DFT results

Q: What does r²SCAN on r²SCAN+rVV10 geometries give for an As atom (bonded to 3 H, and to Hf of the surface) of intact adsorbed AsH3 on amorphous HfO2 with 6.7 F atoms/nm² (coverage 0.84 per nm²) (remark: one small patch, and a learned potential made the glass; the surface is metastable, as it has a lower form; a bond of the surface opens)?
A: The Bader charge on As in the ground state is 0.71 e, the Bader charge of As with the core hole (hole charge included) is 0.55 e and the change in adsorbate Bader electron population from the ground state to the core-hole state (overestimates electron transfer) is 0.15.

Q: What does r2SCAN give for a vacancy on the As sublattice complexed with H in an interstitial position in AlAs (charge 0, atom: As with 4 Al at 2.47 to 2.53 Å, 3.8 Å from the defect) (remark: the vacancy's electrons may be shared out unevenly)?
A: The ground-state Bader charge of As is -1.95 e and the change in As Bader charge relative to the perfect crystal is 0.04 e.

Task: estimate the r²SCAN on r²SCAN+rVV10 geometries result for an As atom (bonded to 3 H, and to Ge of the surface) of intact adsorbed AsH3 on bare Ge(100), with buckled dimers (p(2×2)) (coverage 0.78 per nm²) (remark: at best metastable, as a reacted form is lower).
Answer: Bader charge on As in the ground state 0.71 e, Bader charge of As with the core hole (hole charge included) 0.41 e and change in adsorbate Bader electron population from the ground state to the core-hole state (overestimates electron transfer) 0.50

Q: What does r²SCAN on r²SCAN+rVV10 geometries give for a surface As atom (bonded to 3 Ga and As; 0.2 Å below the adsorbate-free surface's top heavy atom) beside reacted SF6 (split into F3S (with no bond to the surface) and 3 × F (on Ga)) on bare GaAs(110) (coverage 0.74 per nm²) (remark: other products may be lower)?
A: The Bader charge on As in the ground state is -0.56 e and the Bader charge of As with the core hole (hole charge included) is -0.66 e.